Calculated properties

- CoPt<sub>2</sub>Cu in P4/mmm: r2SCAN bulk modulus 223 GPa
- Hg<sub>11</sub>RuTe<sub>4</sub>S<sub>8</sub> in P1: r²SCAN+rVV10 net moment 0.00 μB/atom
- SrNi<sub>7</sub>Al<sub>8</sub> in P6<sub>3</sub>/mmc: r2SCAN energy of formation -0.59 eV/atom
- (103)-oriented Ti<sub>2</sub>Ru<sub>4</sub>SnGe surface in I4<sub>1</sub>/amd: r2SCAN surface energy 2.45 J/m2
- TaO(AsO<sub>4</sub>) in Cmc2<sub>1</sub>: r2SCAN volume 15.6 Å³/atom
- LuNi in Pm-3m: r2SCAN density 11.00 g/cm³, energy above competing phases 37 meV/atom, cohesive energy 4.87 eV/atom, states at Fermi level 0.61 per eV per atom
- LiCa<sub>2</sub>IBr<sub>2</sub>ClF in P1: HSE06 calculated band gap 5.64 eV
- RbNaLi<sub>6</sub>Si<sub>8</sub>O<sub>20</sub> in C2/m: r²SCAN+rVV10 density 2.57 g/cm³, energy above competing phases 26 meV/atom, cohesive energy 5.80 eV/atom